A sheet of Zr2Se3S3 was studied in DFT-r2SCAN (remark: doubtful), where its ionization potential (IP) equals 6.07 eV.
A sheet of W2Se3S (+2.4% biaxial strain in its plane) was studied in DFT-PBE (remark: doubtful), where its ionization potential (IP) equals 5.12 eV.
Within DFT-PBE, a 2D slab of Pb3GeSSe2Te (uniaxial strain of +1.5% parallel to the shortest primitive vector, no Poisson relaxation) (remark: doubtful) is found to have an ionization potential (IP) of 4.64 eV.
Within DFT-HSE06, a 2D slab of H2FeO2 (under an in-plane biaxial strain of +1%) is found to have an ionization potential (IP) of 2.59 eV.
Within SCAN, a 2D slab of MoWS2Se2 is found to have an ionization potential (IP) of 5.70 eV.
Within r2SCAN+rVV10, a 2D slab of SnSb2S2Te2 (under an in-plane biaxial strain of -1%) (remark: doubtful) is found to have an ionization potential (IP) of 4.52 eV.
A 2D slab of In2BiSbTe6 (+2% uniaxial strain along the shortest lattice vector) was studied in SCAN, where its ionization potential (IP) equals 5.33 eV.
A 2D slab of ZnGeSe2 (using the CdGeSe2 cell parameters) was studied in DFT-PBEsol (remark: doubtful), where its ionization potential (IP) equals 6.11 eV.
Within DFT-PBE, a 2D slab of InSb3Te6 (using the BiSb3Te6 cell parameters) (remark: doubtful) is found to have an ionization potential (IP) of 5.14 eV.
Within DFT-PBE, a 2D slab of AgBP2S6 (under an in-plane biaxial strain of -0.75%) is found to have an ionization potential (IP) of 5.70 eV.
A 2D slab of SbInSe2Te was studied in DFT-PBEsol (remark: doubtful), where its ionization potential (IP) equals 4.76 eV.
A 2D slab of TiSSe was studied in DFT-PBEsol (remark: doubtful), where its ionization potential (IP) equals 6.14 eV.